Compound, Symmetry, Functional, V/N [A^3/atom]
EuIr4In2Ge4, I-42m, r²SCAN, 19.1